DFT results

amorphous In-Ga-O with In:Ga = 1:1, O atom (neighbours Ga at 1.89 Å (which has 4 O), Ga at 1.95 Å (4 O), Ga at 2.00 Å (5 O); 2.4 Å from the defect) at an O vacancy holding two H (charge +1; as H2; the missing O was bonded to 3 Ga; nearest metals Ga at 1.8 Å, Ga at 2.2 Å, Ga at 2.3 Å, Ga at 3.3 Å and In at 3.4 Å)
functional: HSE06 on r2SCAN geometries
remark: not checked against measurements; a learned potential made the glass; it may ionize in a larger cell; this form is never the stable one in HSE06
¹⁷O a_iso: -53.7 MHz
principal ¹⁷O hyperfine coupling constant of smallest magnitude: -47.9 MHz
intermediate-magnitude principal value of the ¹⁷O hyperfine tensor: -48.0 MHz
¹⁷O hyperfine coupling A_zz (largest-magnitude principal value): -65.2 MHz

amorphous In-Ga-Zn oxide (In:Ga:Zn = 1:1:2), O atom (neighbours Zn at 2.01 Å (which has 4 O), Zn at 2.07 Å (4 O), In at 2.10 Å (4 O), In at 2.11 Å (5 O); 3.06 Å from the defect) at an O vacancy (charge +1; the missing O was bonded to 1 In and 3 Zn; nearest metals Zn at 1.9 Å, In at 1.9 Å, Zn at 2.3 Å, Zn at 2.5 Å and Zn at 3.5 Å)
functional: HSE06 on r2SCAN geometries
remark: not checked against measurements; a learned potential made the glass; this form is never the stable one in HSE06
¹⁷O a_iso: -54.7 MHz
principal ¹⁷O hyperfine coupling constant of smallest magnitude: -40.5 MHz
intermediate-magnitude principal value of the ¹⁷O hyperfine tensor: -40.8 MHz
¹⁷O hyperfine coupling A_zz (largest-magnitude principal value): -82.9 MHz

amorphous InGaZnO4 (cooled at 3 K/ps), O atom (neighbours Ga at 1.88 Å (which has 3 O), Ga at 1.88 Å (4 O), Zn at 2.09 Å (4 O); 2.52 Å from the defect) at an O vacancy (charge +1; the missing O was bonded to 2 Ga and 2 Zn; nearest metals Ga at 1.8 Å, Zn at 2.0 Å, Zn at 2.3 Å, Ga at 2.4 Å and Ga at 3.6 Å)
functional: HSE06 on r2SCAN geometries
remark: not checked against measurements; a learned potential made the glass; this form is never the stable one in HSE06
¹⁷O a_iso: -45.6 MHz
principal ¹⁷O hyperfine coupling constant of smallest magnitude: -35.5 MHz
intermediate-magnitude principal value of the ¹⁷O hyperfine tensor: -36.0 MHz
¹⁷O hyperfine coupling A_zz (largest-magnitude principal value): -65.4 MHz

amorphous Ga-Zn-O with Ga:Zn = 5:1, O atom (neighbours Ga at 1.81 Å (which has 3 O), Ga at 1.88 Å (4 O), Ga at 1.97 Å (5 O); 1.96 Å from the defect) at an O vacancy holding one H (charge 0; as H on metal; the missing O was bonded to 3 Ga; nearest metals Ga at 1.6 Å, Ga at 1.7 Å, Ga at 1.9 Å, Zn at 3.2 Å and Ga at 3.3 Å)
functional: LAK on r2SCAN geometries
remark: not checked against measurements; a learned potential made the glass; this form is never the stable one in HSE06
¹⁷O a_iso: -45.1 MHz
principal ¹⁷O hyperfine coupling constant of smallest magnitude: -29.2 MHz
intermediate-magnitude principal value of the ¹⁷O hyperfine tensor: -29.4 MHz
¹⁷O hyperfine coupling A_zz (largest-magnitude principal value): -76.7 MHz

a-InGaZnO (In:Ga:Zn = 1:3:2), O atom (neighbours Ga at 1.82 Å (which has 3 O), Ga at 1.86 Å (4 O), Zn at 1.90 Å (4 O); 3.04 Å from the defect) at an O vacancy (charge +1; the missing O was bonded to 2 Ga and 1 Zn; nearest metals Ga at 1.9 Å, Ga at 1.9 Å, Zn at 2.8 Å, Ga at 3.2 Å and Ga at 3.3 Å)
functional: r2SCAN
remark: not checked against measurements; a learned potential made the glass; this form is never the stable one in HSE06
¹⁷O a_iso: -28.3 MHz
principal ¹⁷O hyperfine coupling constant of smallest magnitude: -15.8 MHz
intermediate-magnitude principal value of the ¹⁷O hyperfine tensor: -16.1 MHz
¹⁷O hyperfine coupling A_zz (largest-magnitude principal value): -53.1 MHz

amorphous Ga-Zn oxide (Ga:Zn = 1:5), O atom (neighbours Ga at 1.84 Å (which has 3 O), Ga at 1.93 Å (5 O), Zn at 2.10 Å (4 O), Zn at 2.17 Å (4 O); 2.33 Å from the defect) at an O vacancy (charge +1; the missing O was bonded to 1 Ga and 3 Zn; nearest metals Ga at 1.7 Å, Zn at 1.9 Å, Zn at 2.5 Å, Zn at 2.7 Å and Ga at 3.2 Å)
functional: LAK on r2SCAN geometries
remark: not checked against measurements; a learned potential made the glass; this form is never the stable one in HSE06
¹⁷O a_iso: -62.0 MHz
principal ¹⁷O hyperfine coupling constant of smallest magnitude: -49.2 MHz
intermediate-magnitude principal value of the ¹⁷O hyperfine tensor: -49.2 MHz
¹⁷O hyperfine coupling A_zz (largest-magnitude principal value): -87.6 MHz

amorphous In-Ga-Zn oxide (In:Ga:Zn = 1:4:1), O atom (neighbours Ga at 1.84 Å (which has 4 O), Ga at 1.86 Å (4 O), Zn at 2.08 Å (5 O); 2.91 Å from the defect) at an O vacancy (charge +1; the missing O was bonded to 3 Ga and 1 Zn; nearest metals Ga at 1.7 Å, Ga at 2.0 Å, Ga at 2.4 Å, Zn at 2.6 Å and Ga at 3.6 Å)
functional: HSE06 on r2SCAN geometries
remark: not checked against measurements; a learned potential made the glass; this form is never the stable one in HSE06
¹⁷O a_iso: -26.7 MHz
principal ¹⁷O hyperfine coupling constant of smallest magnitude: -16.6 MHz
intermediate-magnitude principal value of the ¹⁷O hyperfine tensor: -16.6 MHz
¹⁷O hyperfine coupling A_zz (largest-magnitude principal value): -46.8 MHz

a-InGaZnO (In:Ga:Zn = 3:2:1), O atom (neighbours Ga at 1.83 Å (which has 2 O), Ga at 1.87 Å (4 O), Ga at 1.90 Å (5 O); 2.84 Å from the defect) at an O vacancy holding one H (charge 0; as H on metal; the missing O was bonded to 2 In and 1 Ga; nearest metals Ga at 1.9 Å, In at 2.0 Å, In at 2.3 Å, Ga at 3.3 Å and Zn at 3.4 Å)
functional: LAK on r2SCAN geometries
remark: not checked against measurements; a learned potential made the glass; it may ionize in a larger cell; this form is never the stable one in HSE06
¹⁷O a_iso: -63.5 MHz
principal ¹⁷O hyperfine coupling constant of smallest magnitude: -50.3 MHz
intermediate-magnitude principal value of the ¹⁷O hyperfine tensor: -50.7 MHz
¹⁷O hyperfine coupling A_zz (largest-magnitude principal value): -89.5 MHz

amorphous Ga-Zn-O with Ga:Zn = 1:1, O atom (neighbours Ga at 1.85 Å (which has 4 O), Ga at 1.85 Å (3 O), Zn at 2.04 Å (4 O); 2.52 Å from the defect) at an O vacancy (charge +1; the missing O was bonded to 2 Ga and 2 Zn; nearest metals Ga at 1.7 Å, Zn at 2.0 Å, Ga at 2.5 Å, Zn at 2.7 Å and Zn at 2.9 Å)
functional: HSE06 on r2SCAN geometries
remark: not checked against measurements; a learned potential made the glass; this form is never the stable one in HSE06
¹⁷O a_iso: -86.0 MHz
principal ¹⁷O hyperfine coupling constant of smallest magnitude: -74.0 MHz
intermediate-magnitude principal value of the ¹⁷O hyperfine tensor: -74.0 MHz
¹⁷O hyperfine coupling A_zz (largest-magnitude principal value): -109 MHz

amorphous In-Zn-O with In:Zn = 1:3, O atom (neighbours In at 2.06 Å (which has 6 O), In at 2.07 Å (4 O), In at 2.25 Å (6 O); 2.73 Å from the defect) at an O vacancy (charge +1; the missing O was bonded to 1 In and 3 Zn; nearest metals In at 1.9 Å, Zn at 2.2 Å, Zn at 2.5 Å, Zn at 2.5 Å and In at 3.3 Å)
functional: r2SCAN
remark: not checked against measurements; a learned potential made the glass; it may ionize in a larger cell; this form is never the stable one in HSE06
¹⁷O a_iso: -64.7 MHz
principal ¹⁷O hyperfine coupling constant of smallest magnitude: -56.7 MHz
intermediate-magnitude principal value of the ¹⁷O hyperfine tensor: -56.9 MHz
¹⁷O hyperfine coupling A_zz (largest-magnitude principal value): -80.6 MHz

a-InGaZnO (In:Ga:Zn = 3:1:1), O atom (neighbours In at 2.10 Å (which has 4 O), In at 2.24 Å (6 O), In at 2.42 Å (6 O), In at 2.50 Å (6 O); 3.35 Å from the defect) at an O vacancy (charge +1; the missing O was bonded to 4 In; nearest metals In at 2.1 Å, In at 2.2 Å, In at 2.6 Å, In at 2.6 Å and In at 3.7 Å)
functional: HSE06 on r2SCAN geometries
remark: not checked against measurements; a learned potential made the glass; it may ionize in a larger cell; this form is never the stable one in HSE06
¹⁷O a_iso: -40.5 MHz
principal ¹⁷O hyperfine coupling constant of smallest magnitude: -30.6 MHz
intermediate-magnitude principal value of the ¹⁷O hyperfine tensor: -30.7 MHz
¹⁷O hyperfine coupling A_zz (largest-magnitude principal value): -60.2 MHz

amorphous form of Ga2O3, O atom (neighbours Ga at 1.82 Å (which has 4 O), Ga at 1.83 Å (4 O); H at 2.03 Å; 2.03 Å from the defect) with the most spin in its sphere at interstitial H (charge 0; as H on metal; nearest metals Ga at 1.8 Å, Ga at 2.2 Å, Ga at 2.6 Å, Ga at 2.8 Å and Ga at 3.4 Å)
functional: r2SCAN
remark: a learned potential made the glass; this form is never the stable one in HSE06
¹⁷O a_iso: -47.0 MHz
principal ¹⁷O hyperfine coupling constant of smallest magnitude: 15.0 MHz
intermediate-magnitude principal value of the ¹⁷O hyperfine tensor: 17.0 MHz
¹⁷O hyperfine coupling A_zz (largest-magnitude principal value): -172 MHz

amorphous Ga-Zn-O with Ga:Zn = 1:2, O atom (neighbours Ga at 1.84 Å (which has 4 O), Zn at 1.94 Å (4 O), Zn at 2.04 Å (4 O); 2.88 Å from the defect) at an O vacancy (charge +1; the missing O was bonded to 1 Ga and 2 Zn; nearest metals Ga at 1.7 Å, Zn at 2.0 Å, Zn at 2.3 Å, Ga at 3.2 Å and Ga at 3.5 Å)
functional: r2SCAN
remark: not checked against measurements; a learned potential made the glass; this form is never the stable one in HSE06
¹⁷O a_iso: -66.4 MHz
principal ¹⁷O hyperfine coupling constant of smallest magnitude: -57.4 MHz
intermediate-magnitude principal value of the ¹⁷O hyperfine tensor: -57.6 MHz
¹⁷O hyperfine coupling A_zz (largest-magnitude principal value): -84.2 MHz

amorphous In-Ga-Zn oxide (In:Ga:Zn = 1:3:6), O atom (neighbours Ga at 1.82 Å (which has 3 O), Ga at 2.01 Å (5 O), In at 2.28 Å (6 O), Zn at 2.28 Å (4 O); 5.49 Å from the defect) at an O vacancy (charge +1; the missing O was bonded to 1 Ga and 3 Zn; nearest metals Zn at 2.1 Å, Zn at 2.2 Å, Zn at 2.5 Å, Ga at 2.5 Å and Ga at 3.1 Å)
functional: r2SCAN
remark: not checked against measurements; a learned potential made the glass; this form is never the stable one in HSE06
¹⁷O a_iso: -21.3 MHz
principal ¹⁷O hyperfine coupling constant of smallest magnitude: -8.7 MHz
intermediate-magnitude principal value of the ¹⁷O hyperfine tensor: -9.0 MHz
¹⁷O hyperfine coupling A_zz (largest-magnitude principal value): -46.3 MHz

amorphous In-Ga-Zn oxide (In:Ga:Zn = 1:2:1), O atom (neighbours Ga at 1.82 Å (which has 4 O), In at 2.21 Å (4 O), In at 2.24 Å (6 O); 4.9 Å from the defect) at an O vacancy holding one H (charge 0; as H on metal; the missing O was bonded to 1 In and 2 Ga; nearest metals Ga at 1.9 Å, Ga at 1.9 Å, Zn at 3.0 Å, Ga at 3.1 Å and Ga at 3.2 Å)
functional: HSE06 on r2SCAN geometries
remark: not checked against measurements; a learned potential made the glass; this form is never the stable one in HSE06
¹⁷O a_iso: -63.7 MHz
principal ¹⁷O hyperfine coupling constant of smallest magnitude: -53.9 MHz
intermediate-magnitude principal value of the ¹⁷O hyperfine tensor: -54.1 MHz
¹⁷O hyperfine coupling A_zz (largest-magnitude principal value): -83.2 MHz

amorphous In2O3, O atom (neighbours In at 2.12 Å (which has 5 O), In at 2.22 Å (5 O), In at 2.24 Å (5 O), In at 2.50 Å (6 O); 3.56 Å from the defect) at an O vacancy holding one H (charge 0; as H on metal; the missing O was bonded to 3 In; nearest metals In at 2.1 Å, In at 2.5 Å, In at 2.5 Å, In at 3.3 Å and In at 3.6 Å)
functional: HSE06 on r2SCAN geometries
remark: not checked against measurements; a learned potential made the glass; it may ionize in a larger cell; this form is never the stable one in HSE06
¹⁷O a_iso: -43.2 MHz
principal ¹⁷O hyperfine coupling constant of smallest magnitude: -33.8 MHz
intermediate-magnitude principal value of the ¹⁷O hyperfine tensor: -34.3 MHz
¹⁷O hyperfine coupling A_zz (largest-magnitude principal value): -61.4 MHz

amorphous In-Ga-Zn oxide (In:Ga:Zn = 4:1:1), O atom (neighbours Ga at 1.80 Å (which has 3 O), Zn at 1.95 Å (4 O), In at 2.19 Å (6 O); 1.92 Å from the defect) at an O vacancy holding one H (charge 0; as H on metal; the missing O was bonded to 2 In, 1 Ga and 1 Zn; nearest metals Zn at 2.0 Å, In at 2.3 Å, In at 2.3 Å, Ga at 2.3 Å and Ga at 3.3 Å)
functional: r2SCAN
remark: not checked against measurements; a learned potential made the glass; it may ionize in a larger cell; this form is never the stable one in HSE06
¹⁷O a_iso: -47.9 MHz
principal ¹⁷O hyperfine coupling constant of smallest magnitude: -36.4 MHz
intermediate-magnitude principal value of the ¹⁷O hyperfine tensor: -36.7 MHz
¹⁷O hyperfine coupling A_zz (largest-magnitude principal value): -70.6 MHz

amorphous Ga-Zn-O with Ga:Zn = 2:1, O atom (neighbours Ga at 1.82 Å (which has 4 O), Ga at 1.84 Å (3 O), Zn at 2.03 Å (4 O); 3.14 Å from the defect) at an O vacancy holding one H (charge 0; as H on metal; the missing O was bonded to 3 Ga; nearest metals Ga at 1.6 Å, Ga at 1.9 Å, Ga at 2.1 Å, Ga at 3.6 Å and Ga at 3.6 Å)
functional: LAK on r2SCAN geometries
remark: not checked against measurements; a learned potential made the glass; this form is never the stable one in HSE06
¹⁷O a_iso: -30.9 MHz
principal ¹⁷O hyperfine coupling constant of smallest magnitude: -21.0 MHz
intermediate-magnitude principal value of the ¹⁷O hyperfine tensor: -21.7 MHz
¹⁷O hyperfine coupling A_zz (largest-magnitude principal value): -50.1 MHz

amorphous In-Ga oxide (In:Ga = 1:2), O atom (neighbours Ga at 1.89 Å (which has 3 O), In at 2.12 Å (5 O), In at 2.31 Å (5 O), In at 2.38 Å (6 O); 3.38 Å from the defect) at an O vacancy (charge +1; the missing O was bonded to 3 Ga; nearest metals Ga at 1.8 Å, Ga at 2.0 Å, Ga at 2.2 Å, In at 3.3 Å and Ga at 3.4 Å)
functional: HSE06 on r2SCAN geometries
remark: not checked against measurements; a learned potential made the glass; this form is never the stable one in HSE06
¹⁷O a_iso: -53.0 MHz
principal ¹⁷O hyperfine coupling constant of smallest magnitude: -37.9 MHz
intermediate-magnitude principal value of the ¹⁷O hyperfine tensor: -38.2 MHz
¹⁷O hyperfine coupling A_zz (largest-magnitude principal value): -82.8 MHz

amorphous In-Ga-Zn oxide (In:Ga:Zn = 2:1:1), O atom (neighbours Zn at 1.97 Å (which has 4 O), In at 2.15 Å (4 O), In at 2.16 Å (5 O), In at 2.44 Å (6 O); 2.57 Å from the defect) at interstitial H (charge 0; as H on metal; nearest metals Zn at 1.8 Å, Zn at 1.9 Å, In at 2.0 Å, Zn at 2.4 Å and Ga at 3.2 Å)
functional: r2SCAN
remark: a learned potential made the glass; this form is never the stable one in HSE06
¹⁷O a_iso: -23.1 MHz
principal ¹⁷O hyperfine coupling constant of smallest magnitude: -7.9 MHz
intermediate-magnitude principal value of the ¹⁷O hyperfine tensor: -8.1 MHz
¹⁷O hyperfine coupling A_zz (largest-magnitude principal value): -53.3 MHz

amorphous In-Ga-Zn oxide (In:Ga:Zn = 3:1:2), O atom (neighbours Zn at 2.06 Å (which has 4 O), In at 2.09 Å (6 O), In at 2.12 Å (5 O); 2.38 Å from the defect) at interstitial H (charge 0; as H on metal; nearest metals Zn at 1.7 Å, Zn at 1.9 Å, Zn at 2.7 Å, In at 3.0 Å and Zn at 3.1 Å)
functional: r2SCAN
remark: a learned potential made the glass; the structure isn't a minimum in HSE06; this form is never the stable one in HSE06
¹⁷O a_iso: -56.0 MHz
principal ¹⁷O hyperfine coupling constant of smallest magnitude: -34.0 MHz
intermediate-magnitude principal value of the ¹⁷O hyperfine tensor: -35.0 MHz
¹⁷O hyperfine coupling A_zz (largest-magnitude principal value): -100 MHz

amorphous In-Ga-Zn oxide (In:Ga:Zn = 4:2:3), O atom (neighbours Ga at 1.87 Å (which has 3 O), Zn at 2.08 Å (5 O), In at 2.12 Å (6 O), In at 2.28 Å (6 O); 3.2 Å from the defect) at an O vacancy (charge +1; the missing O was bonded to 1 In, 1 Ga and 1 Zn; nearest metals Ga at 1.9 Å, Zn at 2.4 Å, In at 2.5 Å, Zn at 2.9 Å and In at 3.5 Å)
functional: r2SCAN
remark: not checked against measurements; a learned potential made the glass; it may ionize in a larger cell; this form is never the stable one in HSE06
¹⁷O a_iso: -50.8 MHz
principal ¹⁷O hyperfine coupling constant of smallest magnitude: -42.8 MHz
intermediate-magnitude principal value of the ¹⁷O hyperfine tensor: -43.1 MHz
¹⁷O hyperfine coupling A_zz (largest-magnitude principal value): -66.4 MHz

amorphous In-Ga-O with In:Ga = 1:5, O atom (neighbours Ga at 1.86 Å (which has 4 O), Ga at 1.93 Å (5 O), In at 2.04 Å (5 O); 2.59 Å from the defect) at interstitial H (charge 0; as unbonded H; nearest metals Ga at 2.2 Å, Ga at 2.9 Å, Ga at 3.0 Å, Ga at 3.1 Å and Ga at 3.1 Å)
functional: r2SCAN
remark: a learned potential made the glass; this form is never the stable one in HSE06
¹⁷O a_iso: -7.5 MHz
principal ¹⁷O hyperfine coupling constant of smallest magnitude: -0.7 MHz
intermediate-magnitude principal value of the ¹⁷O hyperfine tensor: -1.0 MHz
¹⁷O hyperfine coupling A_zz (largest-magnitude principal value): -20.9 MHz

a-InGaZnO (In:Ga:Zn = 2:3:1), O atom (neighbours Ga at 1.87 Å (which has 4 O), Ga at 1.88 Å (4 O), Zn at 2.03 Å (4 O); 2.4 Å from the defect) at interstitial H (charge 0; as H on metal; nearest metals Zn at 1.8 Å, Ga at 2.2 Å, In at 2.5 Å, Ga at 3.2 Å and Ga at 3.4 Å)
functional: r2SCAN
remark: a learned potential made the glass; the structure isn't a minimum in HSE06; this form is never the stable one in HSE06
¹⁷O a_iso: -23.3 MHz
principal ¹⁷O hyperfine coupling constant of smallest magnitude: -13.7 MHz
intermediate-magnitude principal value of the ¹⁷O hyperfine tensor: -14.3 MHz
¹⁷O hyperfine coupling A_zz (largest-magnitude principal value): -41.9 MHz

a-InGaZnO (In:Ga:Zn = 5:1:6), O atom (neighbours Ga at 1.80 Å (which has 3 O), Zn at 2.10 Å (4 O), In at 2.32 Å (6 O), In at 2.34 Å (6 O); 2.58 Å from the defect) at an O vacancy (charge +1; the missing O was bonded to 1 In, 1 Ga and 2 Zn; nearest metals Ga at 1.7 Å, Zn at 1.8 Å, Zn at 2.0 Å, In at 2.6 Å and Zn at 3.3 Å)
functional: LAK on r2SCAN geometries
remark: not checked against measurements; a learned potential made the glass; this form is never the stable one in HSE06
¹⁷O a_iso: -28.4 MHz
principal ¹⁷O hyperfine coupling constant of smallest magnitude: -18.1 MHz
intermediate-magnitude principal value of the ¹⁷O hyperfine tensor: -18.7 MHz
¹⁷O hyperfine coupling A_zz (largest-magnitude principal value): -48.5 MHz